Computed values

Task: estimate the result of a mean-field microkinetic model on rev-vdW-DF2 (worse than guessing on published processes) for thermal ALD of W on W(110) from WOCl4, then NH3 (doses: 10 Pa for 2 s then 100 Pa for 10 s, with 5 s purges) (remark: this model missed its lab check; saturation is unsure, as dense layers rebuild the surface; no growth of W; that may be false, as this functional puts deposition too far uphill).
Answer: net W growth per cycle (300 °C) 0.00 atoms/nm² and net W growth per cycle (400 °C) 0.00 atoms/nm²